RPBE on r2SCAN geometries predicts that Cr migration by the vacancy mechanism in Mo3Si in Pm-3n (on Mo's site, paired with a vacancy of Mo) (remark: the same calculation in r2SCAN missed its lab check) has an activation energy of diffusion at a fixed vacancy concentration of 2.42 eV.

optB86b-vdW on r2SCAN geometries gives Sc diffusing by the vacancy mechanism in cubic ruthenium monosilicide in Pm3̄m (Ru-site substitutional–vacancy pair, vacancy also on the Ru site) (remark: the same calculation in r2SCAN missed its lab check; may not be converged with the cell's size; an upper bound) an activation energy of diffusion at a fixed vacancy concentration of 3.09 eV.

optB86b-vdW on r2SCAN geometries predicts that Ni diffusing by the vacancy mechanism in orthorhombic iridium monosilicide in Pnma (replacing silicon, paired with a silicon vacancy, b the shortest and c the longest axis) (remark: the same calculation in r2SCAN missed its lab check; an upper bound) has an activation energy of diffusion at a fixed vacancy concentration of 0.29 eV.

PBEsol on r2SCAN geometries gives Sb migration by the vacancy mechanism in TiC in Fm-3m (on Ti's site, paired with a vacancy of Ti) (remark: the same calculation in r2SCAN missed its lab check; a lower path may be missing) an activation energy of diffusion at a fixed vacancy concentration of 3.57 eV.

PBEsol on r2SCAN geometries predicts that Sn migration by the vacancy mechanism in ScAl in Pm-3m (on Al's site, paired with a vacancy of Al) (remark: the same calculation in r2SCAN missed its lab check; the whole cell distorts, so it may depend on the cell's size; an upper bound) has an activation energy of diffusion at a fixed vacancy concentration of 2.38 eV.

optB86b-vdW on r2SCAN geometries predicts that Ti diffusing by the vacancy mechanism in cubic IrAl in Pm3̄m (Al-site substitutional–vacancy pair, vacancy also on the Al site) (remark: the same calculation in r2SCAN missed its lab check) has an activation energy of diffusion at a fixed vacancy concentration of 3.26 eV.

optB86b-vdW on r2SCAN geometries predicts that Pd diffusing by the vacancy mechanism in hexagonal niobium disilicide in P6₂22 (Si-site substitutional–vacancy pair, vacancy also on the Si site) (remark: the same calculation in r2SCAN missed its lab check) has an activation energy of diffusion at a fixed vacancy concentration of 0.58 eV.

optB86b-vdW on r2SCAN geometries gives W diffusing by the vacancy mechanism in hexagonal tantalum(III) nitride in P6̄2m (Ta-site substitutional–vacancy pair, vacancy also on the Ta site) (remark: the same calculation in r2SCAN missed its lab check; may not be converged with the cell's size; a lower path may be missing) an activation energy of diffusion at a fixed vacancy concentration of 3.94 eV.